With RPBE, we obtain for the BHf$_4$N$_2$ (0001) surface (R$\bar{3}$m) (remark: on (0001), with the saddle 1.81 eV below the gas) a RPBE energy barrier for dissociative chemisorption of CO(g) of 0.00 eV.